compound, space group, case, theory, result
chalcopyrite MgGeAs2, -, "point defect Pt_{Mg}, site fraction 1/8", HSE06, substitutional energy 1.3 eV
G-phase MnAl12, -, "point defect Ga_{Al}, site fraction 1/24", r2SCAN+SOC, substitutional energy 0.1 eV
M'-YTaO4, P2/c, "Fe substituting for Ta, 1 in 4", GGA-PBEsol, substitutional energy 7.3 eV
Mn2Fe2PdPt5Ni6, Fmm2, -, GGA-PBEsol, Pd–neighbour distance averaged over the 12 closest atoms 2.615 Å